## amorphous InGaZnO4 with 6.9 OH/nm², band of the Hf-Cl stretch of Cl bonded to Hf (mixed with the motion of the slab's own bonds; one mode per cell) at the reacting site before the step O-HfCl3* + H2O → O-HfCl2(OH)* + HCl (earlier: HfCl4 binds at O-H and loses Cl as HCl), slab model with a cell area of 1.2 nm²
r2SCAN+rVV10 results
remark: one small patch, and a learned potential made the glass; other bonds also changed, which the equation doesn't show
average bond length for the stretching mode: 2.322 angstrom
bond-parallel Cartesian force constant k_∥ between the two bonded atoms: 15.6 eV/Å²

## amorphous ternary oxide containing gallium and zinc in a mole ratio of 5 to 1, Ga atom (bonded to 4 O; 2.47 Å from the defect) at interstitial H (charge -1; as a hydroxyl; nearest metals Ga at 2.5 Å, Zn at 2.5 Å, Ga at 2.6 Å, Ga at 2.7 Å and Ga at 2.9 Å)
r2SCAN results
remark: not checked against measurements; a learned potential made the glass; metals trap two of the electrons; without the cell's charged background, about 0.2 eV higher per unit of positive charge; with the core hole its sign may differ
initial-state Ga 1s core-level shift (CLS) from the mean Ga binding energy in the defect-free film: -0.21 eV
initial-state gallium 1s core-electron binding energy minus that of the same atom without the defect: 0.09 eV

## amorphous InGaZnO_x (In/Ga/Zn molar ratio 1/3/6), O atom (bonded to 2 Ga and 2 Zn; 3.11 Å from the defect) at an O vacancy (charge 0; the missing O was bonded to 4 Zn; nearest metals Zn at 1.6 Å, Zn at 1.8 Å, Zn at 1.9 Å, Zn at 2.6 Å and Ga at 3.5 Å)
r2SCAN results
remark: not checked against measurements; a learned potential made the glass; with the core hole its sign may differ
initial-state O 1s core-level shift (CLS) from the mean O binding energy in the defect-free film: 0.45 eV
initial-state oxygen 1s core-electron binding energy minus that of the same atom without the defect: 0.09 eV

## Al2O3(0001) (α phase, clean surface), surface O atom (bonded to 2 Al, and to B of the adsorbate; 0.3 Å above the adsorbate-free surface's top heavy atom) beside the adsorbed product of the step BCl3 → BCl2* + Cl*, adsorbed at an areal density of 0.73/nm²
r2SCAN on r2SCAN+rVV10 geometries results
remark: the product may have lower forms
Q_Bader of O (ground state): -1.63 e
atoms-in-molecules (AIM) charge on O with the core vacancy present and its charge counted: -0.96 e

## amorphous ternary oxide containing indium and gallium in a mole ratio of 1 to 5, 12 In atoms, no defects, quench #4
LAK on r2SCAN geometries results
remark: such values missed their lab check, which had only other elements; a learned potential made the glass
mean absolute ¹¹⁵In quadrupolar coupling constant C_Q over all sites: 176 MHz
¹¹⁵In QCC C_Q (mean magnitude over the 4 atoms with an oxygen coordination number of 5): 162 MHz
¹¹⁵In QCC C_Q (mean magnitude over the 8 atoms with an oxygen coordination number of 6): 183 MHz

## single interstitial Sn atom in a-Ta2N, largest interstitial voids as initial sites, relaxed, arithmetic mean over sites
PBEsol on r2SCAN geometries results
remark: the same calculation in r2SCAN missed its lab check; a learned potential made the glass; an estimate, as the glass settled further at some sites; single hops understate the barrier to diffusion
saddle-point energy of the lowest-barrier hop relative to bulk Sn: 3.13 eV

## W substituting for Si at the (114)[1-10] symmetric tilt grain boundary in C11b MoSi2, one solute atom per 0.81 nm²
r2SCAN results
remark: not checked against measurements; the fracture surfaces are metastable; the host has moments that may be an artifact
change in Griffith work of interfacial separation per solute atom (Rice-Wang, negative if embrittling), solute kept at the site where cleavage finds it: 1.41 eV
areal change in separation energy caused by the solute, with no solute rearrangement to other sites on the fracture surface: 0.28 J m-2
surface segregation energy from a substitutional site in bulk MoSi2, solute left at its as-cleaved site (negative if bound): -1.45 eV

## amorphous InGaZnO_x (In/Ga/Zn molar ratio 3/1/1), O atom (bonded to 2 In, 1 Ga and 1 Zn; 3.67 Å from the defect) at an O vacancy with one H 2.9 Å away (charge -1; as H on metal; the missing O was bonded to 2 In, 1 Ga and 1 Zn; the metals nearest to the vacant site are In at 1.4 Å, Ga at 1.7 Å, In at 2.5 Å, Zn at 2.5 Å and In at 3.6 Å)
LAK on r2SCAN geometries results
remark: such values missed their lab check; a learned potential made the glass; metals trap two of the electrons, and in HSE06 such forms are almost never as stable as charge +1
oxygen-17 quadrupolar coupling C_Q: 1.36 MHz

## SiC (space group P63mc), Cu on Si's site at the C core of the Frank partial of vacancy type, 4H polytype, Burgers vector 1/4[0001], line along ⟨11-20⟩, fault plane (0001), lowest core structure found, one defect per 12.3 Å of line
HSE06 on r2SCAN geometries results
remark: the same calculation in r2SCAN missed its lab check in Si; the clean core has a lower form, which was corrected for; the core shifts or is rebuilt, so it depends on the defects' spacing
E_b to the dislocation (q = -1, E_b > 0 attractive): 2.90 eV
E_b to the dislocation (q = +1, E_b > 0 attractive): 4.50 eV

## short-circuited TiN(111)/Hf0.5Zr0.5O2(001)/TiN(111) capacitor with a polar Pca2_1 film and Ti-terminated electrodes, 8 cation planes thick, ordered alloy, rock-salt TiN strained to fit the film, abrupt single-domain model, polarization counted from cubic fluorite, with Ru in place of the metal of the electrode's first plane at its top interface
LDA on r2SCAN+rVV10 geometries results
remark: not checked against measurements; such voltages were far off in lab checks, mostly with the wrong sign
built-in potential V_bi (n-type Schottky barrier at the top electrode minus that at the bottom, at D = 0): 1.06 V

## titanium silicocarbide (space group P63/mmc, no. 194), hydrogen diffusing interstitially, highest-energy transition state of (001) in-plane migration, H with 2 Si and 1 Ti neighbors
r2SCAN results
ħω of H (softer of two modes perpendicular to the path, fixed host): 100 meV
upper local-mode energy ħω_⊥ of hydrogen transverse to the path (frozen host): 152 meV

## rock-salt MgO with 1 Li on Mg sites and 1 F on O sites in a 16-formula-unit supercell, most favorable arrangement found, cell and ions relaxed, space group I4mm, referred to pseudo-cubic axes a ≤ b ≤ c
PBEsol results
remark: the same calculation in r2SCAN+rVV10 missed its lab check
soft-mode frequency along the a axis: 401 cm⁻¹
frequency of the b-polarised soft phonon: 364 cm⁻¹
polar soft-mode frequency ω_SM along c: 364 cm⁻¹
relative contribution of the soft mode to the lattice dielectric constant along a: 0.63
soft-mode share of the b-axis lattice permittivity: 0.11
soft-mode fraction of the ionic dielectric constant along c: 0.11

## dititanium nitride (space group P42/mnm, no. 136), B_i, most stable configuration, B chemical potential from B2H6 (reactant) and H2 (product)
PBEsol on rescaled r2SCAN geometries results
remark: not checked against measurements
dissolution energy neglecting zero-point vibrations: 0.61 eV
solution energy including r2SCAN zero-point energy: 0.29 eV

## C (space group Fd-3m), Y on C's site, net spin 1 μB at charge +2 and 0 μB at charge +1
HISS results
remark: may be a broken-symmetry spin state; the spin is unsure; such values missed their lab check
Franck–Condon energy E_FC in final charge state +2, from the ground-state geometry of initial charge state +1: 0.38 eV
dimensionless Huang–Rhys coupling constant S for the defect relaxing in charge state +2 from its charge +1 geometry: 15
energy of the effective phonon mode at charge +2, 1D configuration coordinate for the +2/+1 transition: 25 meV
Franck–Condon energy E_FC in final charge state +1, from the ground-state geometry of initial charge state +2: 0.32 eV
dimensionless Huang–Rhys coupling constant S for the defect relaxing in charge state +1 from its charge +2 geometry: 13
energy of the effective phonon mode at charge +1, 1D configuration coordinate for the +2/+1 transition: 25 meV

## HfO2/SiO2 (IL)/Si(001), O atom (bonded to 2 Si at 1.64 to 1.65 Å with an angle of 144°; 3.6 Å from the defect's centre; 2.4 Å into the amorphous SiO2 from the Si/SiO2 interface at the channel's lower face) at an O vacancy (charge 0; 0.2 Å into the Si from the Si/SiO2 interface at the channel's lower face) in a stack
PBEsol ΔSCF on HSE06 geometries results
remark: atoms' shifts narrowly missed their lab check; one small model of the interface
O 1s XPS chemical shift from the mean line inside the amorphous SiO2 on the top face of the channel in the defect-free stack: 0.07 eV
initial-state part of the O 1s shift relative to the mean line inside the amorphous SiO2 on the channel's upper face without the defect: 0.21 eV
ΔE_FS(O 1s) relative to the mean line in defect-free amorphous SiO2 on the channel's upper face: -0.14 eV

## the third transition state in the aqueous cleavage of the Si-Si bond of Si(OH)3-SiH2SiH3 (a cluster model of silicon) by water, 3 further explicit waters, in pure water, associative path; at this point: 2 H transfers
ωB97M-V/SMD//B3LYP-D4 results
IAO partial charge of the central Si: 1.94 e
leaving Si atom charge (IAO): -0.19 e